Calculated properties

P6$_3$/mmc AuSn(10$\bar{1}$0)/P2$_1$/c SrNb$_2$O$_6$(101) stack / r2SCAN+rVV10 (remark: this method failed a lab check: work of separation) / interfacial work of separation 0.46 J m-2
In0.0625Al0.9375As0.4375P0.5625/GaAs on GaAs(001) / HSE06 + SOC / electron barrier from the first layer into the second layer 0.101 eV / hole barrier from the first layer into the second layer -0.728 eV / calculated bandgap of the first layer 1.932 eV / calculated bandgap of the second layer 1.304 eV
CuS$_2$ contact on GaN(0001) / r2SCAN with HSE06 band edges (remark: this method failed its lab check) / n-type Schottky barrier height 0.66 eV / p-type Schottky barrier height 2.49 eV
CoSn$_2$ contact on 4H-SiC(000$\bar{1}$) / DFT-r2SCAN / interface energy 1.24 J m-2